Formula & Symmetry & Method & Remark & CBM effective mass [m_0] \\
\hline
YGa6AlN8 & P-42m, no. 111 & DFT-PBEsol & - & 0.20 \\
Ba2CaPbSe4 & P2/m & LDA (VWN) & doubtful & 0.45 \\
InAl2P2As & I-4m2, no. 119 & SG4 & doubtful & 0.32 \\
AlPS2Se2 & P1, no. 1 & PBEsol+D3 & - & 0.73 \\
Li2CdSiSe4 & I-42m & DFT-PBEsol & - & 0.19 \\
BaAlSnH & P3m1, no. 156 & DFT-PBEsol & - & 0.40 \\
ordered Cs0.5Rb0.5LiSe & P4mm, no. 99 & DFT-HSE06 & - & 0.28 \\
NaYSSe & R3m, no. 160 & DFT-PBEsol & - & 0.51 \\
NaPbIrH6 & F-43m & r²SCAN+rVV10 & - & 0.48 \\
Sc3Rb2CuO6 & C2/m, no. 12 & DFT (LDA) & - & 0.54 \\
gallium vanadate & P2/c, no. 13 & DFT-r2SCAN & - & 1.58 \\
ordered Sn0.2Si0.8C & P3m1, no. 156 & DFT (LDA) & - & 0.34 \\
MgCdZnS3 & R3m, no. 160 & LMBJ & - & 0.30 \\
TeSeO6 & Pnn2, no. 34 & AK13 & - & 0.64 \\
MgGe2Zn2O5 & R3m, no. 160 & DFT-HSE06 & - & 0.73 \\
LiInSi2O6 & C222 & DFT-PBEsol & - & 0.59 \\
AgAlSiSe4 & I-4, no. 82 & SCAN & - & 0.23 \\
bismuth stannate & C2/m, no. 12 & DFT-PBEsol & - & 0.60 \\
Rb2HgGeSe4 & I-42m & DFT-r2SCAN & - & 0.48 \\
CuAlSTe & I212121, no. 24 & DFT (LDA) & - & 0.19 \\
Sr2ScNbO6 & Fm-3m, no. 225 & DFT-r2SCAN & - & 0.62 \\
SnSbO2I & I4mm, no. 107 & WC & - & 0.28 \\
CaMgTi2O6 & R3 & DFT-PBEsol & - & 3.45 \\
Pb3Zn2Te5 & R3m, no. 160 & MS-PBEl & - & 0.18 \\